DFT results

* an O vacancy in a stack of amorphous HfO2 between TaN(001) electrodes, 7.7 Å from the electrode's outer plane at interface 1, in the amorphous HfO2, at a site bonded to 4 Hf, 8.0×10¹³ per cm²: LAK (remark: one site in one model; only metastable here; not checked against measurements) defect formation energy for electrons exchanged with the electrode Fermi level, with respect to O2 molecules 6.60 eV, scavenging energy for moving this site's O to an interstitial site inside the electrode (negative = favourable) 5.49 eV, scavenging energy for moving this site's O into an existing N vacancy in the electrode (negative = favourable) 5.20 eV, energy change on moving this site's O atom to the closer interface (negative if energetically favorable) 1.33 eV
* interstitial H in a stack of orthorhombic Hf0.5Zr0.5O2 between TiN(111) electrodes with 5.6 more O per nm², in the electrode, 2.6 Å from interface 1, 6.3×10¹³ cm⁻²: LAK (remark: one site in one model; not checked against measurements) defect formation energy for electrons exchanged with the electrode Fermi level, with respect to H2 molecules 2.25 eV
* oxygen interstitial in an amorphous ZrO2 capacitor stack with TiN(001) electrodes and 5.2 additional O atoms per nm², in the electrode, 2.3 Å from interface 1, 8.6×10¹³ cm⁻²: HSE06 (remark: one site in one model; the defect moves or rebonds away from this site; includes a wider rearrangement of the stack; not checked against measurements) defect formation energy for electrons exchanged with the electrode Fermi level, with respect to O2 molecules -0.17 eV
* Al on N's site in a stack of amorphous HfO2 between TiN(111) electrodes with 5.2 more O per nm², in the electrode's outer plane at interface 1, at a site bonded to 6 Ti, 8.6×10¹³ per cm²: HSE06 (remark: one site in one model; the defect moves or rebonds away from this site; includes a wider rearrangement of the stack; run without spin; a hybrid's energy for a metal is a doubtful reference; not checked against measurements) formation energy at the electrode's Fermi level (against fcc Al and N2 molecules) 5.48 eV
* N interstitial in an electrode/dielectric/electrode stack of (010)-oriented monoclinic HfO2 between Mo(110), at interface 1, 1.4 Å away from the last atomic plane of the electrode, 9.4×10¹³ cm⁻²: r2SCAN (remark: one site in one model; not checked against measurements) defect formation energy for electrons exchanged with the electrode Fermi level, with respect to N2 molecules -2.83 eV
* O vacancy (V_O) in an MIM stack of amorphous SiO2 with TiN(001) electrodes, 1.7 more O atoms/nm², in the a-SiO2 dielectric, 3.9 Å from the terminating plane of the electrode at interface 1, first shell of 2 Si, density per area 8.6×10¹³ cm⁻²: HSE06 (remark: one site in one model; not checked against measurements) defect formation energy for electrons exchanged with the electrode Fermi level, with respect to O2 molecules 5.45 eV, scavenging energy to move this site's O into the electrode (negative if favourable), on an inner site of the electrode's N, which is pushed towards the interface or into it 3.88 eV, scavenging energy for moving this site's O into an existing N vacancy in the electrode (negative = favourable) 1.30 eV, energy change on moving this site's O atom to the closer interface (negative if energetically favorable) 1.56 eV
* interstitial O in a stack with an a-Al2O3 dielectric and Mo(110) top and bottom electrodes, in the electrode, 3.3 Å from interface 1, 8.9×10¹³ cm⁻²: HSE06 (remark: one site in one model; not checked against measurements) defect formation energy for electrons exchanged with the electrode Fermi level, with respect to O2 molecules -0.41 eV
* N_C substitutional defect in the Ti3AlC(001)/m-HfO2(001)/Ti3AlC(001) heterostructure, 2.1 angstrom beneath interface no. 1 within the electrode, bonding partners 6 Ti, 7.5×10¹³ per square centimetre: r2SCAN (remark: one site in one model; not checked against measurements) formation energy at the electrode's Fermi level (against N2 molecules and graphite) -2.06 eV
* interstitial O in a stack with an a-ZrO2 dielectric and Pt(111) top and bottom electrodes, in the electrode, 3.7 Å from interface 1, 9.9×10¹³ cm⁻²: LAK (remark: one site in one model; run without spin; not checked against measurements) defect formation energy for electrons exchanged with the electrode Fermi level, with respect to O2 molecules 0.89 eV
* Al on W's site in a stack of amorphous SiO2 between W(110) electrodes with 1.8 more O per nm², in the electrode's outer plane at interface 1, at a site bonded to 2 O + 8 W, 8.8×10¹³ per cm²: LAK (remark: one site in one model; not checked against measurements) formation energy at the electrode's Fermi level (against fcc Al and bcc W) -0.67 eV
* Cl-substituted O site in an a-HfO2 stack with W(110) electrodes on both sides and 6.2 more O per square nanometre, d = 1.6 Å from the electrode's outermost plane, interface 1, 1 Hf + 2 W coordination, 8.8×10¹³ cm^-2: HSE06 (remark: one site in one model; includes a wider rearrangement of the stack; not checked against measurements) defect formation energy for electrons exchanged with the electrode Fermi level, with respect to Cl2 and O2 molecules 4.84 eV
* interstitial O in a stack with an a-HfO2 dielectric and Pt(111) top and bottom electrodes, distance 9.3 Å to the electrode's outermost atomic plane, interface 2, in the a-HfO2 layer, 9.9×10¹³ cm⁻²: LAK (remark: one site in one model; the defect moves or rebonds away from this site; includes another atom's leaving its site; includes a wider rearrangement of the stack; run without spin; only one void was searched; not checked against measurements) defect formation energy for electrons exchanged with the electrode Fermi level, with respect to O2 molecules -0.43 eV
* V_N in a TaN(001)/a-Al2O3/TaN(001) stack, in the interfacial atomic layer of the electrode at interface 1, 1 Al and 5 Ta nearest neighbours, areal density 8.0×10¹³ cm⁻²: HSE06 (remark: one site in one model; includes a wider rearrangement of the stack; not checked against measurements) defect formation energy for electrons exchanged with the electrode Fermi level, with respect to N2 molecules 2.46 eV
* O interstitial in a TaC(001)/monoclinic HfO2(001)/TaC(001) stack, at interface 2, 2.1 Å away from the last atomic plane of the electrode, 7.5×10¹³ cm⁻²: HSE06 (remark: one site in one model; not checked against measurements) defect formation energy for electrons exchanged with the electrode Fermi level, with respect to O2 molecules -4.65 eV
* H_O substitution in the TaN(001)/amorphous SiO2/TaN(001) sandwich containing 4.0 extra O per nm², d = 2.6 Å from the electrode's outermost plane, interface 1, 1 Si + 1 Ta coordination, 8.0×10¹³ cm^-2: PBEsol (remark: one site in one model; not checked against measurements) defect formation energy for electrons exchanged with the electrode Fermi level, with respect to H2 and O2 molecules 4.52 eV
* F on O's site in a stack of amorphous SiO2 between Ru(0001) electrodes with 1.1 more O per nm², 7.2 Å from the electrode's outer plane at interface 1, in the amorphous SiO2, at a site bonded to 2 Si, 10.5×10¹³ per cm²: r2SCAN (remark: one site in one model; not checked against measurements) defect formation energy for electrons exchanged with the electrode Fermi level, with respect to F2 and O2 molecules 1.86 eV
* interstitial O in a stack of amorphous HfO2 and amorphous SiO2 between TiN(001) electrodes with 1.7 more O per nm², 10.5 Å from the electrode's outer plane at interface 1 (with the amorphous HfO2) and 1.7 Å from the boundary between the oxides, in the amorphous HfO2, 8.6×10¹³ per cm²: LAK (remark: one site in one model; the defect moves or rebonds away from this site; includes a wider rearrangement of the stack; only one void was searched; not checked against measurements) defect formation energy for electrons exchanged with the electrode Fermi level, with respect to O2 molecules -5.77 eV